1. W2Si (010) in Fddd, #70, film thickness 8.4 Å: r²SCAN work function Φ 4.29 eV
2. Ni5AsTe2, P(As) center in a sheet, 1/4 substitution: r²SCAN (remark: doubtful: the cells may differ in a second way, such as a distortion that only some of them made, so their differences needn't come from the stated change) lattice parameter a 3.850 Å, geometric thickness (center to center of the outermost atoms) 6.107 Å, mean dopant-site bond length (CN = 12) 2.479 Å
3. HfCo2 in Fd-3m, #227, neutral V(Co) center, simulation box of 24 atoms: r²SCAN DOS near EF (about ±0.4 eV) 0.859 states/eV per atom, degree of spin polarisation around EF -30.88 %, net μ_spin per cell 14.24 Bohr magnetons, maximum atom-resolved spin moment 1.243 Bohr magnetons
4. Zr2AuC in Cmcm, #63: PET-OMat-S (machine-learned potential) V/N 16.8 Å³/atom
5. PdNi2B in Cmcm: PET-OMat-S (machine-learned potential) enthalpy of formation -0.22 eV per atom
6. LaGa3 in P63/mmc, #194, Si(Ga) center, 1/18 substitution: rMS-RPBEl (remark: doubtful: it includes the strain energy of another functional's geometry) substitution energy E_sub 0.34 eV
7. YSc6GaN8 in Pmm2, neutral Sc vacancy (site 2 of 6), 32-atom cell: HSE computed width of the largest electronic gap close to EF 1.147 eV, computed E_LUMO − E_HOMO 0.000 eV
8. ZnO in I4cm, (110) surface, 9.0 Å film: HSE computed Eg 2.98 eV [expt.: bulk ZnO (P63mc): band gap = 3.2 eV (300 K)]